Computed values

crystal & case & method & remark & activation barrier from the adsorbed reactant [eV] \\
\hline
the reaction MoO2Br2* → MoO2Br* + Br* on Mo(110) precovered with 6.2 O per nm² & 1.12 nm² cell & rev-vdW-DF2 & this method missed its lab check on clean surfaces' barriers; the layer rearranges into a higher form than its reference, and a lower one may exist; it may split as it lands & 0.35 \\
reaction Ru(EtCp)(dmpd)* → Ru(EtCp)* + dmpd* on Ru(0001) precovered with 0.6 (EtCp) per nm² & 1.59 nm² cell, dmpd: 2,4-dimethylpentadienyl & r2SCAN+rVV10//rev-vdW-DF2 & the same calculation in rev-vdW-DF2 missed its lab check on clean surfaces' barriers; only an estimate, as no saddle converged & 0.82 \\
CH3N(CH)CH3(ads) → CH3N(C)CH3(ads) + H(ads) on the Rh(111) surface & - & optB88-vdW//rev-vdW-DF2 & the same calculation in rev-vdW-DF2 missed its lab check & 0.53 \\